Calculated properties

| Compound | System | Theory | Remark | Result |
|---|---|---|---|---|
| amorphous InGaZnO4 | reaction Zn-O + H2O → Zn-OH + H-O of one molecule with one Zn-O bond, at one 1.97 Å bond picked for a low transition state, with the attacked Zn bonded to 4 O, and the leaving O to 2 Zn and 2 In at angles of 84°, 113° and 166° to the bond | rev-vdW-DF2 on r2SCAN+rVV10 geometries | barely checked against measurements; a learned potential made the glass; other bonds change too; probably about 0.2 eV too low, to judge by coupled cluster on molecules; the search is unsure in glasses with a metal; the attacked bond doesn't fully break | E_TS (vs. free gas + empty glass) 0.16 eV |
| amorphous SiO2 with 4.1 OH per nm² | band of the bend of OH bonded to Si (the lower in wavenumber of 2 such; one mode per cell) at the reacting site after the step O-H* + O-SiMe2(NMe2)* → (O)2SiMe2* + HNMe2 (earlier: SiMe2(NMe2)2 binds at O-H and loses NMe2 as HNMe2), 1.5 nm² cell | r2SCAN+rVV10 | such values missed their lab check in r2SCAN+rVV10; one small patch, and a learned potential made the glass; the product may have lower forms | vibrational frequency in the harmonic approximation 849 cm-1 |